Cu2I4Zn (I-42m), +1% uniaxial strain along [100]
functional: G0W0+BSE
refractive index at λ = 589 nm from the Bethe–Salpeter equation: 2.508

AlCNSi (P3m1), -2.4% uniaxial strain along [11-20]
functional: HSE06+BSE
refractive index at λ = 589 nm from the Bethe–Salpeter equation: 2.496